Calculated properties

Compound  Symmetry  Case  Method  Remark  Result  expt.
orthorhombic PtHf6C4  #63  -  r²SCAN+rVV10  without scattering by electrons; metallic, and in good metals electrons carry most of the heat; the lattice part leaves out scattering by electrons, so may be too high  lattice thermal conductivity along a at 300 K by the Boltzmann equation in r2SCAN 22.13 W/(m K); lattice thermal conductivity along b at 300 K by the Boltzmann equation in r2SCAN 13.48 W/(m K); lattice thermal conductivity along c at 300 K by the Boltzmann equation in r2SCAN 9.02 W/(m K); mean lattice thermal conductivity with one isotope of each element at 300 K by the Boltzmann equation in r2SCAN 15.73 W/(m K); lattice thermal conductivity in its best direction at 300 K by the Boltzmann equation in r2SCAN 22.13 W/(m K)  -
rhombohedral Al2Fe15Sm2N3  #166  -  r2SCAN  4f moments left out  largest atomic moment 2.74 μB; magnetisation 1.56 T; size of the spin polarisation at Fermi level 28 %; lead of parallel spins over the best other order 121 meV per magnetic atom  -
tetragonal Ga2SiTe  #122  temperature: 300, grain: 20  Boltzmann equation in PET-MAD, on a structure that the potential relaxed and DFT didn't  -  mean lattice thermal conductivity at 300 K by the Boltzmann equation in a learned potential 13.52 W/(m K); lattice thermal conductivity in its best direction at 300 K by the Boltzmann equation in a learned potential 13.97 W/(m K); lattice thermal conductivity in its worst direction at 300 K by the Boltzmann equation in a learned potential 12.63 W/(m K); ratio of the best direction's lattice thermal conductivity to the worst's at 300 K by the Boltzmann equation in a learned potential 1.11; mean lattice thermal conductivity with one isotope of each element at 300 K by the Boltzmann equation in a learned potential 13.94 W/(m K); mean width of the phonons, as a share of their frequency, at 300 K by the Boltzmann equation in a learned potential 0.52 %  -
trigonal SnGaO3  #162  -  r2SCAN  -  electronic permittivity by r2SCAN 4.14  -
zinc-blende BN  -  -  HSE06  -  net moment 0.00 μB per atom  -
tetragonal Be2PtTa2  #127  (310)-oriented surface  r2SCAN  -  surface energy 3.22 J/m²  -
RbPaO3  Pm-3m  (110) surface  r2SCAN  -  surface energy 1.04 J/m²  -
rhombohedral TlBS2  #166  -  r2SCAN  -  density 5.42 g/cm³; energy above competing phases -29 meV/atom; cohesive energy 4.10 eV/atom  -
SrZn3O4  Cm  -  r2SCAN  -  shear modulus 35 GPa; Young's modulus 84 GPa  -
cubic ordered In0.25Al0.75Sb  #215  -  HSEsol  -  volume 29.9 Å³ per atom  -
monoclinic Mg3SeS2  #9  -  HSE06  -  energy of formation -1.51 eV per atom  -
tetragonal ZnAg2GeTe4  #82  -  r²SCAN+rVV10  -  density 5.99 g/cm³; energy above competing phases -1 meV/atom; cohesive energy 2.94 eV/atom  -
orthorhombic Mg3Na2F8  #63  -  r²SCAN+rVV10  -  energy of formation -3.56 eV per atom  -
YbNi2  Fd-3m  -  r2SCAN  -  density 11.01 g/cm³; energy above competing phases -35 meV/atom; cohesive energy 4.09 eV/atom; states at Fermi level 1.66 per eV per atom  -
rock-salt ThN  Fm-3m  -  r2SCAN  -  energy of formation -1.73 eV per atom  formation enthalpy = -378.7 kJ/mol (cubic, 298 K)
monoclinic Mn2HgCuO6  #12  -  r²SCANh  -  volume 12.8 Å³ per atom  -